DFT results

Q: What does WC give for BiNb2AsS4 (No. 164)?
A: The near-Fermi-level density of states (DOS, window half-width ≈ 0.2 eV) is 0.292 states/eV per atom.

Task: estimate the DFT (PBEsol) result for ordered Sn0.5Ge0.25Si0.25 (No. 25) (+1.5% biaxial strain in (001), no Poisson relaxation).
Answer: near-Fermi-level density of states (DOS, window half-width ≈ 0.2 eV) 0.071 states/eV per atom, strain energy 4.389 meV atom⁻¹ and avg. in-plane stress (+ = tension) 1.793 GPa

Q: What does DFT (PBE) give for hafnium tungsten zirconium silicide (HfWZr2Si4) (No. 6) (-3% [010] uniaxial strain)?
A: The near-Fermi-level density of states (DOS, window half-width ≈ 0.2 eV) is 0.444 states/eV per atom.

Q: What does WC give for the Pb-Sn-Bi compound PbSnBi2 (No. 187) (remark: doubtful)?
A: The near-Fermi-level density of states (DOS, window half-width ≈ 0.2 eV) is 0.349 states/eV per atom.

Q: What does WC give for rock-salt ZrN (Fm-3m)?
A: The near-Fermi-level density of states (DOS, window half-width ≈ 0.2 eV) is 0.327 states/eV per atom and the average Fermi velocity is 10.33 10⁵ m/s.

Task: estimate the DFT-LDA result for the Pt-Zn compound PtZn2 (No. 225).
Answer: near-Fermi-level density of states (DOS, window half-width ≈ 0.2 eV) 0.283 states/eV per atom and average Fermi velocity 10.50 10⁵ m/s

Q: What does r2SCAN meta-GGA give for Co2InSb (P21) (remark: doubtful: the average over energy may be far from the value at the Fermi level itself, and can even change the other way)?
A: The near-Fermi-level density of states (DOS, window half-width ≈ 0.2 eV) is 0.550 states/eV per atom.

Q: What does DFT (PBEsol) give for the Co-Ni-Cu compound CoNi4Cu5 (No. 187) (-2.25% biaxial strain in (0001), no Poisson relaxation) (remark: doubtful)?
A: The near-Fermi-level density of states (DOS, window half-width ≈ 0.2 eV) is 1.070 states/eV per atom, the strain energy is 21.18 meV atom⁻¹ and the avg. in-plane stress (+ = tension) is -13.39 GPa.